DFT results

TiO2 [Imma], V substituting for Ti, under +3% of biaxial strain in the (100) plane, 1 in 10 by r2SCAN => net spin moment of the cell 1 μB, largest spin moment on one atom 0.764 μB
N2 Si1 Zn1 [R3m, #160], substitutional germanium impurity at the nitrogen site (Ge_N) (next to 1 Si), 1 in every 14, with -1.2% equibiaxial strain parallel to (0001) in the ordered crystal's frame by PBEsol => net spin moment of the cell 1.028 μB, largest spin moment on one atom 0.134 μB
ScTlS2 [P63/mmc], Sn substituting for Sc, 12.5% Sn by PBE (remark: doubtful: the moment doesn't fit the electron count, so bands are partly filled on this k-mesh) => net spin moment of the cell 0.556 μB, largest spin moment on one atom 0.092 μB
Mg2 O6 Si1 Ti1 [Cm, #8], neutral magnesium vacancy (V_Mg) (6-fold site), simulation box of 30 atoms by PBEsol => net spin moment of the cell 0.000 μB, largest spin moment on one atom 0.000 μB
ordered Hf0.5Zr0.5O2 [I41/a, #88], substitutional copper impurity at the hafnium site (Cu_Hf), site fraction 1/4 by PBEsol => net spin moment of the cell 1 μB, largest spin moment on one atom 0.325 μB
ordered AlP0.8As0.2 [I-4, #82], neutral aluminum antisite on the arsenic site (Al_As), simulation box of 40 atoms by r2SCAN => net spin moment of the cell 1.999 μB, largest spin moment on one atom 0.182 μB
In3N2As [P63mc], Si substituting for As, 16.7% Si by PBE+D3(BJ) (remark: doubtful) => net spin moment of the cell 0.000 μB, largest spin moment on one atom 0.000 μB
Al2 As2 Ga3 Sb3 [Cm, #8], neutral antimony antisite on the aluminum site (Sb_Al) (next to 4 Sb), simulation box of 30 atoms by r2SCAN (remark: doubtful) => net spin moment of the cell 0.249 μB, largest spin moment on one atom 0.052 μB
BiSbSeTe2 [Cm], neutral Sb vacancy (next to 3 Se and 3 Te), 30-atom cell by LDA (remark: doubtful) => net spin moment of the cell 0.415 μB, largest spin moment on one atom 0.050 μB
InPS4 [I-4], neutral In vacancy, 30-atom cell by PBEsol+D3(BJ) => net spin moment of the cell 1 μB, largest spin moment on one atom 0.353 μB
ilmenite-type ZnGeO3 [R-3], neutral Zn-on-Ge antisite, 40-atom cell by r2SCAN => net spin moment of the cell 2 μB, largest spin moment on one atom 0.234 μB
ordered Ge0.25Si0.75 [P2/m, #10], neutral silicon vacancy (V_Si) (next to 2 Ge and 2 Si), simulation box of 32 atoms by PBEsol (remark: doubtful) => net spin moment of the cell 0.487 μB, largest spin moment on one atom 0.080 μB
I1 P1 Ti1 [P3m1, #156], substitutional sulfur impurity at the phosphorus site (S_P), site fraction 1/9 by optB88-vdW => net spin moment of the cell 0.989 μB, largest spin moment on one atom 0.163 μB
demicheleite-(Br) (BiSBr), neutral sulfur antisite on the bromine site (S_Br), simulation box of 24 atoms by PBE+D3(BJ) => net spin moment of the cell 0.999 μB, largest spin moment on one atom 0.410 μB
Bi2 S3 Sb2 Te3, substitutional tin impurity at the bismuth site (Sn_Bi) in a sheet, site fraction 1/4 by HSEsol (remark: doubtful) => net spin moment of the cell 0.499 μB, largest spin moment on one atom 0.092 μB
ordered Cd0.75Zn0.25S [P-43m, #215], neutral cadmium vacancy (V_Cd), simulation box of 32 atoms by PBE+D3(BJ) (remark: doubtful: the moment doesn't fit the electron count, so bands are partly filled on this k-mesh) => net spin moment of the cell 0.880 μB, largest spin moment on one atom 0.162 μB
zinc blende GeC, substitutional nitrogen impurity at the carbon site (N_C), site fraction 1/16 by PBEsol (remark: doubtful) => net spin moment of the cell 0.000 μB, largest spin moment on one atom 0.000 μB
Cd3S2Te [P3m1], P substituting for Te, under -3% of biaxial strain in the (0001) plane (on the ordered crystal's own axes), 1 in 4 by vdW-DF (remark: doubtful: the moment doesn't fit the electron count, so bands are partly filled on this k-mesh) => net spin moment of the cell 0.552 μB, largest spin moment on one atom 0.181 μB
MoSSe [Cm], V substituting for Mo (next to 2 S and 4 Se), 1 in 8 by PBE+D3(BJ) (remark: doubtful) => net spin moment of the cell 0.100 μB, largest spin moment on one atom 0.034 μB
Al2CS [R3m], Ge substituting for Al (3-fold site), 7.14% Ge by PBE (remark: doubtful) => net spin moment of the cell 0.109 μB, largest spin moment on one atom 0.015 μB
ordered Ge0.25Si0.75O2 [Cmmm, #65], substitutional silver impurity at the silicon site (Ag_Si) (site 1 of 2), site fraction 1/6 by revTPSS (remark: doubtful) => net spin moment of the cell 0.500 μB, largest spin moment on one atom 0.184 μB
Al3As2Sb [P3m1], Sn substituting for Sb, 1 in 4 by RPBE (remark: doubtful: the moment doesn't fit the electron count, so bands are partly filled on this k-mesh) => net spin moment of the cell 0.550 μB, largest spin moment on one atom 0.167 μB
Cu1 K5 Sb2 [R-3m, #166], substitutional lead impurity at the copper site (Pb_Cu), doped with 25% lead, biaxially strained by +1.2% in the ordered crystal's own (0001) plane by r2SCAN => net spin moment of the cell 1 μB, largest spin moment on one atom 0.171 μB
CdZn5O6 [P3m1], Cu substituting for Zn (site 1 of 5), 1 in 15 by PBE => net spin moment of the cell 1.04 μB, largest spin moment on one atom 0.567 μB